{"compound": "uncovered (111) face of aluminum", "system": "W atom (in C5O5W; bonded to 5 C, and to 3 Al of the surface) of the adsorbed product of the step W(CO)6 → W(CO)5* + CO*, coverage 0.91 per nm²", "method": "r2SCAN on r2SCAN+rVV10 geometries", "remark": "the product may have lower forms", "Bader effective charge of tungsten in the ground state [e]": 1.15, "Bader charge of W with the core hole (hole charge included) [e]": 0.77, "increase in the adsorbate's Bader electron population with the core hole (an overestimate of the charge transfer)": 0.92}
{"compound": "interstitial W in amorphous Ru50Ti50", "system": "relaxed from the largest voids, mean over sites", "method": "r²SCAN", "remark": "a learned potential made the glass", "Bader partial charge of tungsten at the transition state of the lowest-activation-energy hop [e]": -0.16, "Bader volume of W at the saddle point of the lowest-barrier hop [Å3]": 18.3, "W magnetic moment at the saddle point of the easiest hop [μ_B]": 0, "nearest-neighbor distance of W at the saddle point of the lowest-barrier hop [Å]": 2.44}